## Cl diffusion along the Σ13 (431)[-111] symmetric tilt grain boundary in fcc Cu
PBEsol results
remark: the same calculation in r2SCAN missed its lab check
excess energy of Cl on a substitutional site over the most favorable Cl configuration there: 0.00 eV
excess energy of the Cl_Cu–V_Cu defect complex over the most favorable Cl state there: 0.10 eV
energy of the Cl interstitial/interstitialcy relative to the lowest-energy Cl configuration there: 0.14 eV